crystal, space group, system, theory, remark, result
MnFe3Ni4, I4/mmm, -, DFT (PBE), -, calculated band gap 0.00 eV
ZrMo3N4, P-3m1, +2.25% shear strain between [1-100] and [0001], r2SCAN meta-GGA, -, density of states within about 0.2 eV of the Fermi level 0.374 states/eV per atom; energy relative to the unstrained cell 4.186 meV/atom; shear stress 5.658 GPa
Sr2SbCl, P3m1, -, HSE06@PBE, -, calculated smallest direct gap 1.811 eV
CoClBr, -, sheet, DFT (PBEsol), doubtful, work function 5.72 eV
HfCoVSi2, "I-4m2, tetragonal", -, TPSS, -, net magnetic moment 0.37 μB/atom
In3Sn, "Cmmm, orthorhombic", -, DFT (PBE), -, formation energy 0.01 eV/atom
CuAu-type InGaP2, -, -, r2SCAN meta-GGA, -, hole mass (harmonic mean over directions) 0.198 m_e
CoAuGeSi, "Pmn2_1, orthorhombic", -, rev-vdW-DF2, -, density of states within about 0.2 eV of the Fermi level 0.379 states/eV per atom
Cu3ZnO4, "Cmmm, orthorhombic", -, DFT (PBE), doubtful, volume 9.8 Å³/atom
InScN2, "P3m1, trigonal", -, DFT (PBEsol), -, bulk modulus 139 GPa
NdYAu2Bi4, "P4mm, tetragonal", -, DFT (PBEsol), -, density of states within about 0.2 eV of the Fermi level 0.924 states/eV per atom; spin polarisation near the Fermi level 45.66 %; largest spin moment on one atom 3.100 μB
NbW3Se6Te2, -, atomically thin sheet, DFT (PBEsol), doubtful, work function 4.96 eV
Ca2TiSnO6, "Pmm2, orthorhombic", -, DFT (PBE), -, formation energy -2.60 eV/atom
orthorhombic BaBr2, "Pnma, orthorhombic", under 4 GPa, DFT (PBEsol), without LO-TO splitting, highest zone-center phonon frequency 163 cm-1
4H-Ge, P63/mmc, "+2.25% biaxial strain in the (10-10) plane, other dimensions held", DFT (PBEsol), -, "energy relative to the unstrained cell 11.89 meV/atom; mean in-plane stress, positive in tension 3.509 GPa"
PbCd4Se5, Imm2, "+1.5% biaxial strain in the (010) plane, other dimensions held", DFT (PBE), doubtful, energy relative to the unstrained cell 3.151 meV/atom